{"compound": "HfWC", "space_group": "P3m1", "system": "(11-20) surface, 6.2 Å film", "method": "PBEsol", "surface energy γ [J m-2]": 3.27}
{"compound": "HgMg3S2Se2", "space_group": "P3m1", "system": "(11-20) surface, 6.2 Å film", "method": "LDA", "remark": "doubtful: it includes the strain energy of another functional's geometry", "surface energy γ [J m-2]": 0.62}